Simulation summary

[HSE06] Tl2PbCu(NO2)6 in Fmmm, (010) surface, ending in half a plane of Tl2O4 over N, from the bulk band edges: E_vac − E_CBM = 4.32 eV
[r2SCAN with HSE06 band edges] monoclinic ZrO2, substitutional As impurity at the Zr site (As_Zr), growth conditions giving the lowest defect formation energy: charge-state +1 formation energy (EF at the VB maximum) = -0.93 eV, charge-state 0 formation energy (EF at the VB maximum) = 1.78 eV, charge-state -1 formation energy (EF at the VB maximum) = 3.69 eV
[r2SCAN+U] ZnMo2O4 in No. 227, neutral Mo-site vacancy (V_Mo), Mo-rich regime: change in total magnetization = 2 μ_B
[r2SCAN with HSE06 band edges] antifluorite Mg2C, substitutional P impurity at the C site (P_C), growth conditions giving the lowest defect formation energy: E_form (EF at midgap) = -0.09 eV
[r2SCAN] ReAl6 in No. 63, (111) face, Al-terminated, with Al and 2 Al beneath: surface energy per unit area = 1.36 J m⁻²
[r2SCAN] Sr6Zn2N in No. 14, (001) face, Sr-terminated, with 2 Zn beneath: vacuum work function = 2.69 eV
[r2SCAN] LaCrS3 in No. 62, (100) face, S-terminated, with La beneath: direction-averaged surface stress (tensile positive) = 0.9 N/m
[r2SCAN with HSE06 band edges] RbYO2 in No. 166, substitutional C impurity at the O site (C_O) (remark: further charges may be stable): emission FWHM at room temperature for electron capture in charge state +1 = 0.54 eV
[DD-RSH-CAM] LuBi3O6 in No. 148, O-site vacancy (V_O), Wyckoff position 18f (0.02, 0.17, 0.87) (remark: further charges may be stable): (2+/0) CTL above the VBM = 2.95 eV, (2+/0) CTL below the CBM = 1.15 eV
[r2SCAN+rVV10 with HSE06 band edges] K2AgSbS4 in No. 34, H in an interstitial position (H_i) (remark: further charges may be stable): (+/−) CTL above the VBM = 0.90 eV, (+/−) CTL below the CBM = 1.30 eV
[r2SCAN with HSE06 band edges] BaAs2O6 in No. 15, As-site vacancy (V_As), Wyckoff position 4e at (0, 0.69, 0.25): (4−/5−) CTL above the VBM = 3.43 eV, (4−/5−) CTL below the CBM = 1.57 eV
[r2SCAN with HSE06 band edges] Ge3SiO8 in P3221, interstitial O: N_unpaired (q = +2) = 2, N_unpaired (q = +1) = 1, N_unpaired (q = 0) = 0.00, N_unpaired (q = -1) = 1, N_unpaired (q = -2) = 0.00
[r2SCAN] ZrTi3N4 in Pm-3m, (100) surface, ending in ZrTiN2 over Ti2N2: vacuum work function = 2.17 eV
[PBE0] α-quartz SiO2 in No. 154, substitutional Ga impurity at the Si site complexed with a substitutional S impurity at the O site (Ga_Si–S_O): (2+/+) CTL above the VBM = 1.75 eV, (+/0) CTL above the VBM = 2.54 eV, acceptor ionization energy (0/−) = 3.25 eV
[HSE06] 4H-SiC, substitutional Ge impurity at the Si site complexed with a Si-site vacancy (Ge_Si–V_Si) (remark: Ge_Si–v_Si can rearrange into a lower defect; v_Si can rearrange into a lower defect): binding energy Eb for Ge_Si^0 + V_Si^- → (Ge_Si-V_Si)^- (positive if bound) = -0.05 eV, binding energy Eb for Ge_Si^0 + V_Si^2- → (Ge_Si-V_Si)^2- (positive if bound) = -0.03 eV, binding energy Eb for Ge_Si^0 + V_Si^3- → (Ge_Si-V_Si)^3- (positive if bound) = -0.07 eV
[HSE06] wurtzite AlN in No. 186, substitutional B impurity at the Al site complexed with a substitutional O impurity at the N site (B_Al–O_N): (+/0) CTL above the VBM = 4.75 eV, donor ionization energy (+/0) = 0.85 eV, acceptor ionization energy (0/−) = 5.07 eV, (0/−) CTL below the CBM = 0.53 eV
[r2SCAN on a learned potential's paths] La3YS4 in No. 12, S_i diffusion, path: the easiest: diffusion barrier = 0.88 eV
[r2SCAN with HSE06 band edges] CaMg3SiN4 in No. 88, Mg-site vacancy (V_Mg), at (0.02, 0.09, 0.06), Wyckoff 16f, defect E_form minimized over allowed chemical potentials (remark: further charges may be stable): charge-state -2 formation energy (EF at the VB maximum) = 6.39 eV
[r2SCAN+rVV10] Y5Sb4S in No. 87, (110) face, YSb-terminated, with Sb beneath: surface energy per unit area = 1.09 J m⁻²
[r2SCAN+U] cubic LaTiO3 in Pm-3m: site-projected magnetic moment of La = 0.11 μ_B, site-projected magnetic moment of Ti = 0.53 μ_B [experiment: LaTiO3 (orthorhombic, Pnma): ordered moment = 0.46 μB (for Ti)]
[r2SCAN] LuPt2Si in No. 62, Sb as a dilute alloying solute (remark: it replaces Si): heat of solution ΔH_sol at the solubility limit = 1.31 eV, solute misfit volume = 12.1 Å³ per solute atom
[r2SCAN with HSE06 band edges] B-Ta2O5, Ta-site vacancy (V_Ta): zero-phonon line for electron capture in charge state -1 = 2.49 eV, lattice relaxation energy for electron capture by the -1 charge state = 2.25 eV
[r2SCAN+rVV10 with HSE06 band edges] wurtzite AlSb, substitutional N impurity at the Sb site (N_Sb), growth conditions giving the lowest defect formation energy: charge-state 0 formation energy (EF at the VB maximum) = 3.02 eV, charge-state -1 formation energy (EF at the VB maximum) = 4.28 eV, charge-state -2 formation energy (EF at the VB maximum) = 5.86 eV
[r2SCAN] Ti4ZnGa3 in No. 69, (001) face, terminated by a half-occupied layer of ZnGa, with 2 Ti beneath: surface relaxation Δz of the outer Zn atoms (relative to the slab center, outward positive) = -0.09 Å, surface relaxation Δz of the outer Ga atoms (relative to the slab center, outward positive) = -0.09 Å